- Ca2PtCuAl4 (Amm2): SevenNet-l3i5 (machine-learned potential) Hill-averaged shear modulus GH 23.00 GPa, E_Hill 60.95 GPa, ν (Hill average) 0.325, polycrystalline longitudinal sound velocity 4.321 km/s, S-wave velocity of the polycrystalline material 2.201 km/s, θD from the mean sound velocity 272.7 K
- KLuFeCl6 (P312): SevenNet-l3i5 (machine-learned potential) Hill-averaged shear modulus GH 6.16 GPa, E_Hill 16.69 GPa, elastic stiffness coefficient c11 35.67 GPa, elastic stiffness coefficient c12 20.83 GPa, elastic stiffness coefficient c13 12.20 GPa, elastic stiffness coefficient c33 20.82 GPa
- AuNiAl2 (P3m1): PET-OMat-S (machine-learned potential) Hill-averaged shear modulus GH 32.52 GPa, E_Hill 89.46 GPa, elastic stiffness coefficient c11 148.3 GPa, elastic stiffness coefficient c12 101.3 GPa, elastic stiffness coefficient c13 92.08 GPa, elastic stiffness coefficient c33 221.6 GPa
- MoMnFeZn (F-43m), on the lattice of MoMnFeAl: PET-OMat-S (machine-learned potential) Hill-averaged shear modulus GH 81.79 GPa, E_Hill 216.8 GPa, elastic stiffness coefficient c11 268.9 GPa, elastic stiffness coefficient c12 175.4 GPa, elastic stiffness coefficient c44 118.9 GPa, ν (Hill average) 0.325
- TiMnIrPt (Pmmm): DFT-r2SCAN (remark: doubtful) Hill-averaged shear modulus GH 100.1 GPa, E_Hill 259.8 GPa, orbital moment m_orb of the most strongly magnetic element 0.023 Bohr magnetons, ν (Hill average) 0.298, polycrystalline longitudinal sound velocity 5.004 km/s, S-wave velocity of the polycrystalline material 2.684 km/s
- Mg2SeTe (Cm), Cm order: MACE-MPA-0 (machine-learned potential) Hill-averaged shear modulus GH 14.50 GPa, E_Hill 38.80 GPa, highest Gamma-point phonon wavenumber of the calculated cell 273.9 cm⁻¹, energy difference ΔE with respect to the P3m1 ordered configuration -4.129 meV per atom, ν (Hill average) 0.338, polycrystalline longitudinal sound velocity 4.141 km/s
- V3Ag2 (I4/mmm), fixed Ti3Ag2 cell: PET-OMat-S (machine-learned potential) Hill-averaged shear modulus GH 24.88 GPa, E_Hill 66.20 GPa, elastic stiffness coefficient c11 112.3 GPa, elastic stiffness coefficient c12 33.57 GPa, elastic stiffness coefficient c13 57.14 GPa, elastic stiffness coefficient c33 70.71 GPa
- Hf4NbGa3 (I4/mmm): MACE-MPA-0 (machine-learned potential) Hill-averaged shear modulus GH 36.25 GPa, E_Hill 100.1 GPa, elastic stiffness coefficient c11 195.5 GPa, elastic stiffness coefficient c12 85.70 GPa, elastic stiffness coefficient c13 130.3 GPa, elastic stiffness coefficient c33 194.9 GPa
- Sc2HfAs3 (I4/mmm): PET-OMat-S (machine-learned potential) Hill-averaged shear modulus GH 57.15 GPa, E_Hill 143.3 GPa, elastic stiffness coefficient c11 167.5 GPa, elastic stiffness coefficient c12 90.80 GPa, elastic stiffness coefficient c13 31.26 GPa, elastic stiffness coefficient c33 232.1 GPa
- LiAgPb2S3 (Cm), on the lattice of NaLiPb2S3: PET-MAD-S 1.6 (machine-learned potential) Hill-averaged shear modulus GH 14.25 GPa, E_Hill 35.11 GPa, ν (Hill average) 0.232, polycrystalline longitudinal sound velocity 2.690 km/s, S-wave velocity of the polycrystalline material 1.589 km/s, θD from the mean sound velocity 176.3 K
- Pt2GaSn (Fdd2): MACE-MPA-0 (machine-learned potential) Hill-averaged shear modulus GH 31.78 GPa, E_Hill 86.79 GPa, ν (Hill average) 0.365, polycrystalline longitudinal sound velocity 3.443 km/s, S-wave velocity of the polycrystalline material 1.585 km/s, θD from the mean sound velocity 199.3 K
- BaZnGe2O6 (R-3): DFT-r2SCAN Hill-averaged shear modulus GH 47.74 GPa, E_Hill 125.4 GPa, elastic stiffness coefficient c11 258.6 GPa, elastic stiffness coefficient c12 91.50 GPa, elastic stiffness coefficient c13 32.82 GPa
- V3Cr5 (Im-3m): PET-OMat-S (machine-learned potential) Hill-averaged shear modulus GH 61.70 GPa, E_Hill 168.8 GPa, elastic stiffness coefficient c11 372.9 GPa, elastic stiffness coefficient c12 133.3 GPa, elastic stiffness coefficient c44 38.24 GPa, ν (Hill average) 0.368
- SC16 GaAs (Pa-3): DFT-PBEsol Hill-averaged shear modulus GH 44.14 GPa, E_Hill 109.0 GPa, elastic stiffness coefficient c11 123.8 GPa, elastic stiffness coefficient c12 40.56 GPa, elastic stiffness coefficient c44 45.92 GPa, Vickers hardness (empirical model) 6.665 GPa [experimental value: GaAs (F-43m): shear modulus = 46.6 GPa, microindentation hardness = 721 kgf/mm², or 7.07 GPa; GaAs (zincblende, F-43m): Young's modulus = 120 GPa]
- Ta4AlSn (I422): PET-OMAD-S (machine-learned potential) Hill-averaged shear modulus GH 68.65 GPa, E_Hill 181.8 GPa, elastic stiffness coefficient c11 238.7 GPa, elastic stiffness coefficient c12 165.0 GPa, elastic stiffness coefficient c13 117.1 GPa, elastic stiffness coefficient c33 271.1 GPa
- K4Na2AsBi (P-6m2): DFT-PBEsol Hill-averaged shear modulus GH 9.42 GPa, E_Hill 23.46 GPa, elastic stiffness coefficient c11 30.55 GPa, elastic stiffness coefficient c12 11.04 GPa, elastic stiffness coefficient c13 6.85 GPa, elastic stiffness coefficient c33 28.03 GPa
- Cr2Se2ClI (Pmm2): rev-vdW-DF2 Hill-averaged shear modulus GH 21.21 GPa, E_Hill 51.41 GPa, largest on-site spin moment 2.981 Bohr magnetons, ν (Hill average) 0.212
- CaAuP (I-4m2): PET-OMat-S (machine-learned potential) Hill-averaged shear modulus GH 24.90 GPa, E_Hill 66.43 GPa, elastic stiffness coefficient c11 90.94 GPa, elastic stiffness coefficient c12 45.34 GPa, elastic stiffness coefficient c13 52.10 GPa, elastic stiffness coefficient c33 132.0 GPa
- Np2Rh2Al (P4/mbm): PET-OMat-S (machine-learned potential) Hill-averaged shear modulus GH 24.64 GPa, E_Hill 69.03 GPa, elastic stiffness coefficient c11 139.9 GPa, elastic stiffness coefficient c12 91.68 GPa, elastic stiffness coefficient c13 111.8 GPa, elastic stiffness coefficient c33 143.6 GPa
- SrPbCl6 (R-3): optPBE-vdW Hill-averaged shear modulus GH 6.10 GPa, E_Hill 15.84 GPa, elastic stiffness coefficient c11 12.73 GPa, elastic stiffness coefficient c12 6.70 GPa, elastic stiffness coefficient c13 16.08 GPa
- Mg5BeNiS8 (Immm): PET-MAD-S 1.6 (machine-learned potential) Hill-averaged shear modulus GH 43.26 GPa, E_Hill 107.7 GPa, ν (Hill average) 0.245, polycrystalline longitudinal sound velocity 6.733 km/s, S-wave velocity of the polycrystalline material 3.913 km/s, θD from the mean sound velocity 498.2 K
- CS2 (Pa-3): PET-OMat-S+D3(BJ) (machine-learned potential) Hill-averaged shear modulus GH 2.53 GPa, E_Hill 6.68 GPa, elastic stiffness coefficient c11 8.49 GPa, elastic stiffness coefficient c12 5.00 GPa, elastic stiffness coefficient c44 3.25 GPa, ν (Hill average) 0.319
- Li2HgGeS2Se2 (Fmm2), fixed Li2HgSiS2Se2 cell: PET-MAD-S 1.6 (machine-learned potential) Hill-averaged shear modulus GH 18.37 GPa, E_Hill 48.37 GPa, ν (Hill average) 0.317, polycrystalline longitudinal sound velocity 3.803 km/s, S-wave velocity of the polycrystalline material 1.970 km/s, θD from the mean sound velocity 233.2 K
- Fe2Co5Zn (I4/mmm): MACE-MPA-0 (machine-learned potential) Hill-averaged shear modulus GH 78.16 GPa, E_Hill 205.7 GPa, elastic stiffness coefficient c11 333.4 GPa, elastic stiffness coefficient c12 74.50 GPa, elastic stiffness coefficient c13 157.9 GPa, elastic stiffness coefficient c33 229.4 GPa
- Ni12AlSb3 (P4/mmm): SevenNet-0 (machine-learned potential) Hill-averaged shear modulus GH 49.44 GPa, E_Hill 135.5 GPa, elastic stiffness coefficient c11 228.0 GPa, elastic stiffness coefficient c12 146.1 GPa, elastic stiffness coefficient c13 148.2 GPa, elastic stiffness coefficient c33 227.9 GPa
- LaF3 (P63/m): PET-OMat-S+D3(BJ) (machine-learned potential) Hill-averaged shear modulus GH 17.65 GPa, E_Hill 47.35 GPa, elastic stiffness coefficient c11 56.07 GPa, elastic stiffness coefficient c12 44.43 GPa, elastic stiffness coefficient c13 32.21 GPa, elastic stiffness coefficient c33 136.0 GPa [experimental value: LaF3 (P-3c1): shear modulus = 46 GPa, Young's modulus = 120 GPa]
- MgMnCu4Zn2 (P4/mmm): PET-OMat-S (machine-learned potential) Hill-averaged shear modulus GH 30.74 GPa, E_Hill 83.71 GPa, elastic stiffness coefficient c11 179.4 GPa, elastic stiffness coefficient c12 24.56 GPa, elastic stiffness coefficient c13 97.86 GPa, elastic stiffness coefficient c33 107.2 GPa
- Co5Ge3 (Cmmm): PET-OMat-S (machine-learned potential) Hill-averaged shear modulus GH 82.64 GPa, E_Hill 215.1 GPa, ν (Hill average) 0.301, polycrystalline longitudinal sound velocity 5.655 km/s, S-wave velocity of the polycrystalline material 3.015 km/s, θD from the mean sound velocity 441.7 K
- Hf3ScBi2As2 (P3m1): PET-OMAD-S (machine-learned potential) Hill-averaged shear modulus GH 50.90 GPa, E_Hill 130.2 GPa, elastic stiffness coefficient c11 138.4 GPa, elastic stiffness coefficient c12 62.35 GPa, elastic stiffness coefficient c13 84.27 GPa, elastic stiffness coefficient c33 156.0 GPa
- Cd4Sn3S7 (Imm2): PET-OMAD-S (machine-learned potential) Hill-averaged shear modulus GH 24.82 GPa, E_Hill 66.37 GPa, ν (Hill average) 0.337, polycrystalline longitudinal sound velocity 4.198 km/s, S-wave velocity of the polycrystalline material 2.081 km/s, θD from the mean sound velocity 250.8 K
- In6GaP7 (R3): MACE-MPA-0 (machine-learned potential) Hill-averaged shear modulus GH 30.14 GPa, E_Hill 79.04 GPa, elastic stiffness coefficient c11 116.8 GPa, elastic stiffness coefficient c12 49.65 GPa, elastic stiffness coefficient c13 42.65 GPa, elastic stiffness coefficient c33 124.5 GPa
- Al3As2Sb (P-3m1): PET-OMat-S (machine-learned potential) Hill-averaged shear modulus GH 33.67 GPa, E_Hill 87.07 GPa, elastic stiffness coefficient c11 125.8 GPa, elastic stiffness coefficient c12 52.32 GPa, elastic stiffness coefficient c13 39.16 GPa, elastic stiffness coefficient c33 119.7 GPa